DFT results

r2SCAN+rVV10 run on Bi₂Rh (P1̄) finished: average Bader volume of Rh = 19.1 Å3, average Bader volume of Bi = 28.6 Å3
r2SCAN+rVV10 run on C₁₉H₁₇NO₂ (P1̄) finished: average Bader volume of C = 9.3 Å3, average Bader volume of H = 6.5 Å3, average Bader volume of O = 18.4 Å3, average Bader volume of N = 11.5 Å3
r2SCAN run on F₆GaLiRa (P312) finished: average Bader volume of Li = 3.0 Å3, average Bader volume of Ra = 29.9 Å3, average Bader volume of Ga = 6.5 Å3, average Bader volume of F = 15.8 Å3
r2SCAN+rVV10 run on BaH₄Na₂ (Cmcm) finished: average Bader volume of Na = 10.0 Å3, average Bader volume of Ba = 27.9 Å3, average Bader volume of H = 16.6 Å3
r2SCAN run on BaCu2Ag (R-3m) finished: average Bader volume of Ba = 30.2 Å3, average Bader volume of Cu = 19.4 Å3, average Bader volume of Ag = 24.9 Å3
r2SCAN run on xenotime erbium phosphate finished: average Bader volume of Er = 11.9 Å3, average Bader volume of P = 2.7 Å3, average Bader volume of O = 13.8 Å3
r2SCAN+rVV10 run on Ag₂CsI₃ (Pnma) finished: average Bader volume of Cs = 40.6 Å3, average Bader volume of Ag = 22.9 Å3, average Bader volume of I = 47.7 Å3
r2SCAN+rVV10 run on CdCl₃In (Pnma) finished: average Bader volume of Cd = 15.8 Å3, average Bader volume of In = 28.0 Å3, average Bader volume of Cl = 28.3 Å3
r2SCAN+rVV10 run on C₁₅H₁₃FN₂O (P2₁) finished: average Bader volume of C = 10.1 Å3, average Bader volume of H = 6.0 Å3, average Bader volume of O = 16.7 Å3, average Bader volume of N = 15.2 Å3, average Bader volume of F = 16.6 Å3
r2SCAN run on La₅Rh₄Si₁₀ (P4/mbm) finished: average Bader volume of La = 20.6 Å3, average Bader volume of Rh = 20.2 Å3, average Bader volume of Si = 18.9 Å3
r2SCAN run on AgGa₂Sr₃ (Cmmm) finished: average Bader volume of Sr = 21.2 Å3, average Bader volume of Ag = 37.1 Å3, average Bader volume of Ga = 37.5 Å3
r2SCAN+U+rVV10 run on C₆H₁₈N₂O₁₀Te₂V₂ (P2₁/c) finished: average Bader volume of N = 8.5 Å3, average Bader volume of H = 5.3 Å3, average Bader volume of V = 7.2 Å3, average Bader volume of C = 8.6 Å3, average Bader volume of O = 15.6 Å3, average Bader volume of Te = 17.3 Å3
r2SCAN run on LaPdAg (Pmma) finished: average Bader volume of La = 22.6 Å3, average Bader volume of Pd = 23.3 Å3, average Bader volume of Ag = 25.3 Å3
r2SCAN run on ZrAgZn2 (Cmcm) finished: average Bader volume of Zr = 16.1 Å3, average Bader volume of Ag = 20.4 Å3, average Bader volume of Zn = 15.8 Å3
r2SCAN run on HfZrRh (P4/mmm) finished: average Bader volume of Hf = 17.2 Å3, average Bader volume of Zr = 16.1 Å3, average Bader volume of Rh = 22.5 Å3
r2SCAN run on HfNbOZr₂ (P4/mmm) finished: average Bader volume of Hf = 18.4 Å3, average Bader volume of Zr = 17.0 Å3, average Bader volume of Nb = 27.1 Å3, average Bader volume of O = 9.9 Å3
r2SCAN run on PdRh₂Sn₂ (P4/mbm) finished: average Bader volume of Rh = 17.6 Å3, average Bader volume of Pd = 19.1 Å3, average Bader volume of Sn = 15.8 Å3
r2SCAN run on CaO₆Pb₂Te (P2₁/c) finished: average Bader volume of Ca = 11.3 Å3, average Bader volume of Pb = 21.4 Å3, average Bader volume of Te = 8.3 Å3, average Bader volume of O = 13.8 Å3
r2SCAN+U run on MoO₆TiV₂ (R3) finished: average Bader volume of Ti = 7.0 Å3, average Bader volume of V = 8.6 Å3, average Bader volume of Mo = 12.1 Å3, average Bader volume of O = 11.9 Å3
r2SCAN run on In₂OY₄ (I4/mmm) finished: average Bader volume of Y = 18.1 Å3, average Bader volume of In = 45.2 Å3, average Bader volume of O = 13.7 Å3
r2SCAN+U run on BMgO₅V₂ (Pbam) finished: average Bader volume of Mg = 4.6 Å3, average Bader volume of V = 8.7 Å3, average Bader volume of B = 1.5 Å3, average Bader volume of O = 12.7 Å3
r2SCAN run on PrAl3(BO3)4 (C2/c) finished: average Bader volume of Pr = 16.1 Å3, average Bader volume of Al = 3.2 Å3, average Bader volume of B = 1.4 Å3, average Bader volume of O = 12.8 Å3
r2SCAN run on Ba₃Ca₁₂Mg (P4/mmm) finished: average Bader volume of Ba = 43.0 Å3, average Bader volume of Ca = 42.8 Å3, average Bader volume of Mg = 81.9 Å3
r2SCAN run on B₂Ni₂Sm (C2/c) finished: average Bader volume of Sm = 17.0 Å3, average Bader volume of Ni = 12.8 Å3, average Bader volume of B = 9.6 Å3
r2SCAN run on Ru₂Zr (Fd3̄m) finished: average Bader volume of Zr = 13.8 Å3, average Bader volume of Ru = 17.7 Å3
r2SCAN+rVV10 run on C₂₅H₃₄O₃ (P1) finished: average Bader volume of C = 8.7 Å3, average Bader volume of H = 6.7 Å3, average Bader volume of O = 16.1 Å3
r2SCAN run on O₈Rb₂Se₂Sr (R3̄m) finished: average Bader volume of Rb = 23.2 Å3, average Bader volume of Sr = 17.9 Å3, average Bader volume of Se = 8.1 Å3, average Bader volume of O = 16.3 Å3
r2SCAN run on BaYPt2 (P4/mmm) finished: average Bader volume of Ba = 24.8 Å3, average Bader volume of Y = 14.3 Å3, average Bader volume of Pt = 29.2 Å3
r2SCAN run on Ba₂O₆SbSr (R3̄) finished: average Bader volume of Ba = 24.3 Å3, average Bader volume of Sr = 15.5 Å3, average Bader volume of Sb = 8.8 Å3, average Bader volume of O = 15.1 Å3
r2SCAN+rVV10 run on C₂₀H₂₀CuN₁₀O₈ (P1̄) finished: average Bader volume of Cu = 9.9 Å3, average Bader volume of C = 10.0 Å3, average Bader volume of O = 15.2 Å3, average Bader volume of N = 13.1 Å3, average Bader volume of H = 4.7 Å3
r2SCAN run on RhSbSe (P2₁3) finished: average Bader volume of Rh = 17.7 Å3, average Bader volume of Sb = 21.1 Å3, average Bader volume of Se = 21.5 Å3
r2SCAN run on SiTi₃ (P4₂/n) finished: average Bader volume of Ti = 13.8 Å3, average Bader volume of Si = 24.0 Å3